Simulation summary

SiMe3Cl adsorbed on bare Si(100), with buckled dimers (p(2×2)), coverage 0.85 per nm², intact by r2SCAN+rVV10 (remark: this method missed its lab check; at best metastable, as a reacted form is lower in r2SCAN+rVV10) -> electronic adsorption energy ΔE_ads, exothermic negative -0.68 eV
Ru(0001) with one fcc-bound H atom per top-layer Ru atom, C atom (in C4HF6; bonded to 2 F and C) of reacted hexafluorobutadiene (turned into C4HF6 (with H from the slab, on Ru)), coverage 0.99 per nm² by r2SCAN ΔSCF on r2SCAN+rVV10 geometries (remark: not checked against measurements; other products may be lower) -> EB(C 1s) + Φ(adsorbate-free surface) − EB(C 1s, C bonded to 2 F and C in C4F6 gas) -2.84 eV, C 1s core-level shift in the initial-state approximation (referenced to C bonded to 2 F and C in gas-phase C4F6, with the pre-adsorption work function added) -0.01 eV, core-hole screening contribution to the C 1s XPS shift from C coordinated to 2 F and C in C4F6 vapor with the pre-adsorption surface work function added -2.83 eV
AlMe3 adsorbed on aminated monoclinic HfO2(001), with 3.8 bridging NH2 and 3.8 bridging OH per nm², coverage 0.95 per nm², intact by r2SCAN+rVV10 (remark: not checked against measurements; counts from the monomer, though the vapour can be largely dimers; the surface is metastable, as it has a lower form) -> electronic adsorption energy ΔE_ads, exothermic negative -1.62 eV
alpha-alumina (space group R-3c, no. 167), N atom occupying an O lattice site, charge +3, atom: Al with 5 O at 1.77 to 2.02 Å and 1 N at 2.09 Å, 2.1 Å from the defect by PBEsol ΔSCF on r2SCAN geometries (remark: such values missed their lab check, which had only other elements) -> ΔEB(Al 2p) relative to the perfect crystal 1.53 eV
SrTiO3 in the perovskite structure with 2 La and 2 Ga substituting for Sr and Ti, respectively, per 8 f.u., one quasi-random cell, stress-free, space group Amm2, pseudocubic axes a ≤ b ≤ c, single domain at 0 K and fixed strain by r2SCAN+rVV10 with PBEsol's Born charges and ε∞ (remark: this method missed its lab check; a very soft mode makes the permittivity uncertain along one axis; functionals disagree over twofold along one direction; functionals disagree on whether it's polar; the cell is polar, so this may be a frozen ferroelectric's response; its symmetry isn't settled; omits the quantum motion that keeps real SrTiO3 non-polar) -> static relative permittivity εr (lowest principal value) 134, middle eigenvalue of the static dielectric tensor 217, static relative permittivity εr (maximum principal value) 3170
clean (111) surface of bixbyite In2O3, reaction In* + HCOOH(g) → In(HCOO)* + H* (on O) at a top In atom (originally bonded to 5 O), 1.78 nm² cell by rev-vdW-DF2//r2SCAN+rVV10 (remark: not checked against measurements; a state may be metastable) -> ΔE_uptake of the ligand -1.83 eV
bare C54-TiSi2(001) versus amorphous SiO2 with 4.1 OH per nm², initial uptake of MoCl5 after the inhibitor acetylacetone (enol) (100 Pa; a full layer wherever it stays), precursor at 10 Pa by transition-state theory on rev-vdW-DF2//r2SCAN+rVV10 (no better than guessing on published processes) (remark: this method missed its lab check on sticking probabilities; first steps on ideal surfaces, not a film's selectivity; one patch of a glass that a learned potential made; the limits are for a further step that takes 1 s or no time; the slab has a lower form; this approach missed its lab check on selectivity; uptake on SiO2 may be too low; uptake on TiSi2(001) may be too high) -> lower end of the estimated range of log10 of the TiSi2(001) versus SiO2 uptake-rate ratio at 400 °C -1.0, lower end of the estimated range of log10 of the TiSi2(001) versus SiO2 uptake-rate ratio at 550 °C -3.2, log10(r_TiSi2(001)/r_SiO2) upper bound (400 °C) 2.5, log10(r_TiSi2(001)/r_SiO2) upper bound (550 °C) 2.8
gaseous Sr(O2CH)2, name: bis(formato)strontium by binary-encounter-Bethe (BEB) theory on Hartree-Fock orbitals with an ωB97M-V threshold (remark: not checked against measurements) -> total electron-impact ionization cross section at 12 eV 0.215 Å², total electron-impact ionization cross section at 15 eV 1.17 Å², total electron-impact ionization cross section at 20 eV 3.19 Å², total electron-impact ionization cross section at 30 eV 6.80 Å², total electron-impact ionization cross section at 50 eV 10.3 Å², total electron-impact ionization cross section at 70 eV 11.4 Å²
Al at the fcc Cu Σ7 (321)[-111] symmetric tilt GB, most stable site, one solute atom per 0.96 nm² by r2SCAN -> nearest Cu neighbor distance of the Al solute 2.48 Å, net Bader charge of the Al solute 1.53 e, Voronoi volume VV of solute Al 13.5 Å^3
gaseous IrO2Cl2, name: dichlorodioxoiridium by B2GP-PLYP-D3(BJ)//ωB97X-D3(BJ) (remark: not checked against measurements; the double hybrid and the other functionals disagree; spin-contaminated) -> vertical IE 9.14 eV
the gas-phase dissociative ionization e⁻ + TaF2(NH2) → TaF2⁺ + NH2 + 2 e⁻ by PBE0-D3(BJ)//ωB97X-D3(BJ) (remark: not checked against measurements) -> Eth (thermochemical, 0 K) 12.42 eV
C49 HfSi2 (space group Cmcm) by PBEsol (remark: not checked against measurements) -> ħ²ω_p² (Drude, E ∥ a) 17.1 eV², squared Drude plasma frequency (ħω_p)² along b 7.05 eV², cc component of the squared intraband plasma frequency, (ħω_p,cc)² 20.0 eV²